First-principles data

| Compound | Space group | System | Method | Result | lab value |
|---|---|---|---|---|---|
| Al7 Cd1 | #10 | - | DFT (PBE) | bulk modulus 69 GPa | - |
| P2 Pd2 Sr1(100) surface | #139 | 6.3 Å slab | DFT (PBEsol) | specific surface energy 1.02 J/m² | - |
| Ag1 Br2 Cu1 | #160 | - | DFT (PBE) | harmonic mean of the directional hole effective masses 0.515 m₀; VRH shear modulus G 6.89 GPa; Young's modulus (Voigt–Reuss–Hill average) 19.34 GPa; elastic constant C11 41.28 GPa; elastic constant C12 25.48 GPa | - |
| Al2 B3 Ga1 N3 P3(10-10) surface | #157 | 4.8 Å slab | PBE+D3(BJ) | IP 5.59 eV | - |
| Ge1 O4 Zr1(010) surface | #11 | 3.7 Å slab | DFT (PBE) | specific surface energy 0.55 J/m² | - |
| cubic gallium nitride(110) surface | - | 7.9 Å slab | DFT-LDA | IP 6.02 eV | GaN (P63mc): ionisation energy 7.5 eV (p-type; sum of electron affinity and band gap) |
| C1 O1 Ti2(10-10) surface | #166 | 5.2 Å slab | DFT (PBEsol) | ⟨dNN⟩ 1.953 Å; separation of the film's two opposite outermost atomic planes 4.258 Å; shortest interatomic distance 1.912 Å | - |
| As1 Ga1 In2 Sb2 | #156 | neutral V(In) (next to 3 As and 1 Sb), vs. pure elements, 24 atoms/cell | PET-OMAD-S (machine-learned potential) | formation enthalpy 2.75 eV | - |